DFT results

Task: estimate the PBE result for Eu1 Li2 O4 Si1 (I-42m).
Answer: maximum magnetic moment on an individual atom 6.70 Bohr magnetons, magnetic polarization J 0.90 T and energy of the lowest non-ferromagnetic order relative to the ferromagnetic state 1.8 meV per magnetic atom

Task: estimate the r2SCAN result for ThCr2Si2-type BaCo2As2 (I4/mmm).
Answer: maximum magnetic moment on an individual atom 1.13 Bohr magnetons, magnetic polarization J 0.00 T, magnitude of the spin polarization at the Fermi level 0.0 % and energy of the lowest non-ferromagnetic order relative to the ferromagnetic state -9 meV per magnetic atom

Q: What does r²SCAN+rVV10 give for K2 Pt1 Se6 (C2/c) (non-spin-polarized)?
A: The formation enthalpy is -0.6 eV atom⁻¹.

Task: estimate the r²SCAN+rVV10 result for S (P3121).
Answer: formation enthalpy 0.0 eV atom⁻¹
When S (monoclinic, P21/c) is measured, the formation enthalpy is 0.3 kJ/mol, or 0.00311 eV/atom (298 K, relative to rhombic S).

Task: estimate the r²SCAN fit to orders, Monte Carlo result for Cr1 Mn1 O3 (P-1) (transition: Néel).
Answer: Néel temperature from energy mapping 179 K

Q: What does r²SCAN+rVV10 give for Cu1 Hf1 Rb1 Te3 (P21/m)?
A: The shear modulus is 10 GPa and the Young modulus is 26 GPa.

Q: What does r2SCAN give for Co3 Fe1 (Pm-3m)?
A: The incompressibility is 203 GPa.

Q: What does r2SCAN give for Sr2InTaO6 (C2)?
A: The calculated density is 6.97 g cm⁻³ and the crystal binding energy relative to isolated atoms is 6.04 eV atom⁻¹.

Task: estimate the PBE result for Bi1 Te3 Y1 (R3m).
Answer: cell volume per atom 36 A^3/atom

Task: estimate the r²SCAN+U with independent particles and HSE06's gap, at 589 nm result for Cr1 F3 Tl1 (I4/mcm) (gap: HSE06, wavelength: 589, thickness: 500).
Answer: refractive index n at 589 nm (below the direct band gap) 1.95 and birefringence at 589 nm (if below the direct band gap) 0.117

Q: What does PBE give for Ca1 Co2 O4 (I-4)?
A: The magnetization M is 0.2 μB per atom.

Q: What does r²SCAN+U give for Cs1 Mo2 O13 P3 (P2/c)?
A: The calculated direct band gap is 2.59 eV.